Computed values

Cu2SnTe2S (Cmc2_1)
functional: r2SCAN
elastic shear modulus: 24 GPa
Young's modulus of elasticity: 63.4 GPa

rhodonite (manganese(II) metasilicate)
functional: r²SCAN+U
remark: the magnetic order is undecided
magnetic moment per atom: 0.20 μB/atom